Computed values

Compound; Case; Method; Remark; Isotropic hyperfine coupling constant A_iso of the 73Ge nucleus with the most spin density, charge state -1 [MHz]
oxygen vacancy near the GeO2/Ge(001) interface; 0.9 Å from interface 2 in a-GeO2, coordinated by 2 Ge; hybrid DFT (HSE06); "one site in one model; this method missed its lab check"; -286.1